{"compound": "monoclinic Ca2PdPt2Be", "space_group": "#12", "method": "DFT (PBEsol)", "density [g/cm³]": 9.60, "states at Fermi level [per eV per atom]": 0.27}
{"compound": "cubic tricesium arsenide", "space_group": "#204", "method": "r2SCAN+rVV10", "density [g/cm³]": 2.75, "energy above competing phases [meV/atom]": 216, "cohesive energy [eV/atom]": 1.60, "states at Fermi level [per eV per atom]": 0.52}